Computed values

| crystal | case | theory | remark | result |
|---|---|---|---|---|
| 1T-PdTe<sub>2</sub> | r2SCAN structure | r2SCAN meta-GGA | without dispersion, so weakly bound layers or chains may lie too far apart | product ρλ of resistivity and mean free path (constant mean free path, along a) 13.4 ×10⁻¹⁶ Ω m²; product ρλ of resistivity and mean free path (constant mean free path, along c) 15.5 ×10⁻¹⁶ Ω m²; product ρλ of resistivity and mean free path (constant mean free path, from the conductivity's mean over directions) 14.0 ×10⁻¹⁶ Ω m² |
| Si dangling bond (Ge, O, Si back bonds) near the interface in HfO<sub>2</sub>/SiO<sub>2</sub>/Si<sub>0.75</sub>Ge<sub>0.25</sub>(001) strained to match Si | 0.6 Å into the Si0.75Ge0.25 from interface 1, the upper (001) face of Si0.75Ge0.25 against SiO2, total charge 0, reaction: Si• + HF → Si-F + H | r2SCAN+rVV10 + transition-state theory with a kT/h prefactor | one path at one site in one model; the released atom ends up bonded, not free; not checked against measurements | log10 of the zero-point-corrected reverse rate per second (at 125 °C) -10.1; log10 of the zero-point-corrected reverse rate per second (at 400 °C) -0.5 |